- Fe3Sn7 (Im-3m), NM calculation: r2SCAN mass per unit volume 8.60 g/cm3, atomisation energy per atom 3.36 eV/atom, N(E_F) 0.893 per eV per atom